DFT results

Bi2Te3, neutral Bi-on-Te antisite (6-fold site) in a sheet, 35-atom cell by PBE => thickness between the outermost atoms 7.598 angstrom, average displacement of first-nearest-neighbor atoms away from the defect site -0.010 angstrom, maximum host-atom displacement 0.063 angstrom
SnSi2Ge3 (Cmc21) by PBEsol => formation enthalpy 0.04 eV atom⁻¹